Computed values

We ran vdW-DF3-opt2 on ordered InP0.5Sb0.5 [R3m, rhombohedral] (remark: doubtful: it includes the strain energy of another functional's geometry) and found that its formation energy per atom is -0.08 eV/atom.
We ran r2SCAN meta-GGA on Ag4 Al3 [Immm, orthorhombic] ((001)-plane biaxial strain: -1%) and found that its maximum first-shell bond length around silver is 2.950 Å and its lattice strain Δd/d_0 of the (001) planes is 0.949 %.